DFT results

At the optB88-vdW//r2SCAN+rVV10 level, the reaction Mo(cht)(CO)3 → C10H7MoO3* + H* (by C-H scission; Mo(cht)(CO)3 = tricarbonyl(cycloheptatriene)molybdenum) at a full inhibitor layer of butanethiol (bound by BuSH → C4H9S* + ½ H2; 6.1 per nm²) on clean W(110) surface (1.48 nm² cell) (remark: not checked against measurements; from a constrained structure, not a true saddle; its electronic state is in doubt; the inhibitors move aside, over an unknown barrier) shows an activation barrier (from the adsorbed state) of 7.87 eV. According to transition-state theory on optB88-vdW//r2SCAN+rVV10, the reaction C4H9S* + H* → BuSH at a full inhibitor layer of butanethiol (bound by BuSH + OH* → C4H9S* + H2O; 3.8 per nm²) on monoclinic HfO2(-111) hydroxylated to 2.3 OH/nm² at terminal sites and 2.3 OH/nm² at bridging sites (1.31 nm² cell) (remark: r2SCAN+rVV10 missed its lab check on layers' densities and losses; the loss may only thin the layer; the saddle may be that of another motion) has a log10 of the net rate per site in s⁻¹, ignoring competing reactions (150 °C) of -2.9, a log10 of the net rate per site in s⁻¹, ignoring competing reactions (250 °C) of 1.2, a log10 of the net rate per site in s⁻¹, ignoring competing reactions (350 °C) of 3.9 and a log10 of the net rate per site in s⁻¹, ignoring competing reactions (450 °C) of 5.9. At the transition-state theory on optB88-vdW//r2SCAN+rVV10 level, trichloro(cyclopentadienyl)hafnium adsorbed on a full inhibitor layer of acetic acid (bound by AcOH → C2H3O2* + ½ H2; 6.7 per nm²) on bare Cu(111) (1.48 nm² cell, gas at 10 Pa) (remark: not checked against measurements; with estimated vibrations) shows a log10 of the equilibrium fractional coverage by the intact molecule, ignoring reactions (250 °C) of -9.5. According to transition-state theory on r2SCAN+rVV10, the reaction O-[C6H15Si]* + HfCl4 → O-HfCl3* + [C6H15Si]Cl at a full inhibitor layer of (tert-butyl)(dimethylamino)dimethylsilane (bound by SiMe2(tBu)(NMe2) + H* → SiC6H15* + C2H7N; 2.1 per nm²), less one molecule per cell, on amorphous SiO2 with 4.1 OH per 100 Å² of surface (1.45 nm² cell, gas at 10 Pa) (remark: not checked against measurements; one patch of a glass that a learned potential made; the slab has a lower form; with estimated vibrations) has a log10 of the prefactor of the reaction from the adsorbed state in s⁻¹ (250 °C) of 13.1 and a log10 of the rate constant of the reaction from the adsorbed state in s⁻¹ (250 °C) of -9.1.